Simulation summary

Task: estimate the r²SCAN+rVV10 shifted to the HSE06 gap result for Tl2NpBr2Cl4 (C2/m).
Answer: direct absorption edge (α = 1 μm⁻¹) 4.07 eV, calculated energy difference ΔE (absorption onset minus band gap) 0.80 eV, direct absorption edge (α = 10 μm⁻¹) 5.13 eV, direct optical absorption coefficient α at λ = 589 nm 0.00 per μm and ideal solar cell efficiency for a 0.5 μm thick absorber with direct absorption only 0.6 %